{"formula": "Cs2PrSmSe4", "sg": "P2/m", "xc": "r²SCAN+rVV10", "per-atom electron population of the occupied Cs(5p) states": 6.0, "mean energy of the filled cesium 5p states measured from the valence band edge [eV]": -8.10, "per-atom electron population of the occupied Pr(5d) states": 1.8, "per-atom electron population of the occupied Sm(5d) states": 1.8, "per-atom electron population of the occupied Se(4p) states": 4.9, "mean energy of the filled selenium 4p states measured from the valence band edge [eV]": -1.31}